Computed values

Formula  Space group  Theory  Result
orthorhombic Hg$_2$CdSe$_3$ (mercury cadmium selenide)  Imm2, no. 44  r²SCAN  density 7.08 g/cm³; energy above competing phases 8 meV/atom; cohesive energy 2.02 eV/atom; states at Fermi level 0.00 per eV per atom
monoclinic Fe$_5$CoGe$_6$ (iron cobalt germanide)  P2/m, no. 10  r²SCAN  net moment 0.00 μB per atom
trigonal TiTaC (titanium tantalum carbide)  P3m1, no. 156  r²SCAN  density 9.93 g/cm³; cohesive energy 7.44 eV/atom; states at Fermi level 0.658 per eV per atom
orthorhombic Cu$_2$GeTe$_2$Se  Cmc2$_1$, no. 36  r²SCAN  volume 25.0 Å³ per atom